ordered Mg$_{0.5}$Hg$_{0.5}$Se$_{0.5}$Te$_{0.5}$ (R3m)
functional: SevenNet-l3i5 (machine-learned potential)
energy of formation: -0.6 eV per atom

Ge$_{5}$C$_{3}$ (Cm)
functional: rev-vdW-DF2
remark: doubtful: it includes the strain energy of another functional's geometry
energy of formation: 0.6 eV per atom

ordered Ta$_{0.25}$Nb$_{0.75}$S$_{2}$, nanosheet
functional: PET-OMat-S (machine-learned potential)
energy of formation: -1.0 eV per atom

ordered Rb$_{0.5}$K$_{0.5}$Ag$_{4}$Te$_{1.5}$Se$_{1.5}$ (Pmm2)
functional: r2SCAN meta-GGA
remark: doubtful: it includes the strain energy of another functional's geometry
energy of formation: -0.4 eV per atom

Mg$_{3}$Li$_{2}$Au (P-3m1)
functional: SevenNet-0 (machine-learned potential)
energy of formation: -0.3 eV per atom

ScGaInAlO$_{6}$ (Cm)
functional: MACE-MPA-0 (machine-learned potential)
energy of formation: -2.6 eV per atom

TaNbO5 (P2/m)
functional: DFT (PBEsol)
energy of formation: -2.8 eV per atom

Zr$_{2}$CSi (Pmc2$_{1}$)
functional: PET-OMat-S (machine-learned potential)
energy of formation: -0.5 eV per atom

tetragonal BaSnF4
functional: DFT-LDA
remark: doubtful: it includes the strain energy of another functional's geometry
energy of formation: -3.3 eV per atom

GeBiSbSe$_{4}$ (R3m), nanosheet, 1 layer
functional: DFT-LDA
remark: doubtful: it includes the strain energy of another functional's geometry
energy of formation: -0.3 eV per atom

ordered Cd$_{0.8}$Zn$_{0.2}$Te (R3m)
functional: optB88-vdW
remark: doubtful: it includes the strain energy of another functional's geometry
energy of formation: -0.4 eV per atom

Ge$_{2}$SbGaTe$_{4}$Se (P3m1)
functional: MACE-MPA-0 (machine-learned potential)
remark: doubtful: it includes the strain energy of another functional's geometry
energy of formation: -0.2 eV per atom

MoB$_{4}$ (Immm)
functional: DFT (PBEsol)
energy of formation: -0.2 eV per atom

Sr$_{2}$CaMgF$_{8}$ (I4/mmm)
functional: DFT-LDA
energy of formation: -4.1 eV per atom

Au2O3 (Fdd2)
functional: SevenNet-0 (machine-learned potential)
energy of formation: -0.1 eV per atom
measured: formation enthalpy = -12.98 kJ/mol, or -0.02691 eV/atom (298 K)

NaBaSrO$_{6}$Cl (F-43m)
functional: r2SCAN meta-GGA
remark: doubtful: it includes the strain energy of another functional's geometry
energy of formation: -1.4 eV per atom